At the r2SCAN meta-GGA level, GaGeTe₃ in P2₁/m, No. 11 shows a density of states within about 0.2 eV of the Fermi energy of 0.368 states/eV per atom.

At the v2-sregTM level, Pd₃Ir₄V in I4/mmm, No. 139 shows a density of states within about 0.2 eV of the Fermi energy of 0.891 states/eV per atom.

At the DFT-LDA level, HfZrPtTe6 in Cm shows a density of states within about 0.2 eV of the Fermi energy of 0.184 states/eV per atom.

At the DFT-LDA level, SnHf₂S₅Te in P3m1, No. 156 (ε_biax = +3% in the (0001) plane) shows a density of states within about 0.2 eV of the Fermi energy of 0.112 states/eV per atom.

According to BLYP, Ti3RuZn2 in P4/mmm has a density of states within about 0.2 eV of the Fermi energy of 0.495 states/eV per atom.

At the GGA-PBEsol level, WHfSiGe in P2₁/m, No. 11 (at the lattice parameters of HfTiSiGe) shows a density of states within about 0.2 eV of the Fermi energy of 0.533 states/eV per atom.

According to vdW-DF-cx, Pb₂ZnFeO₆ in R3, No. 146 has a density of states within about 0.2 eV of the Fermi energy of 0.274 states/eV per atom, a spin polarization P close to the Fermi level of -20.81 % and a largest atomic spin magnetic moment of 3.663 μB.

At the r2SCAN meta-GGA level, TiNbMo2O6 in R3 shows a density of states within about 0.2 eV of the Fermi energy of 0.197 states/eV per atom and a largest atomic spin magnetic moment of 1.848 μB.

According to r2SCAN meta-GGA, SnAgRhHf in F4̄3m, No. 216 has a density of states within about 0.2 eV of the Fermi energy of 0.241 states/eV per atom, a mean carrier speed at the Fermi energy of 3.213 10⁵ m/s, a stiffness matrix element C11 of 149.5 GPa, a stiffness matrix element C12 of 160.8 GPa and a stiffness matrix element C44 of 62.15 GPa.

According to GGA-PBEsol, Al₃Te₂Se₂ in C2/m, No. 12 (at the lattice parameters of Sc₃Te₂Se₂) has a density of states within about 0.2 eV of the Fermi energy of 0.232 states/eV per atom, a modulus of rigidity (Hill average) of 26.83 GPa, a modulus of elasticity (Hill average) of 65.28 GPa, a Poisson's ratio (Hill) of 0.216, a speed of sound (longitudinal, polycrystalline) of 3.910 km s⁻¹ and a transverse acoustic velocity v_T in polycrystalline form of 2.352 km s⁻¹.

According to HISS, Ni2AgCu5 in C2/m (-2% biaxial strain in the (010) plane) has a density of states within about 0.2 eV of the Fermi energy of 0.223 states/eV per atom, a spin polarization P close to the Fermi level of -8.14 % and a largest atomic spin magnetic moment of 0.937 μB.

According to r2SCAN meta-GGA, MoPd4Ag in Pmmm (-1.2% biaxial strain in the (010) plane) has a density of states within about 0.2 eV of the Fermi energy of 0.567 states/eV per atom, a strain energy E_s of 3.277 meV atom⁻¹ and a mean in-plane stress σ_∥ (positive = tensile) of -2.916 GPa.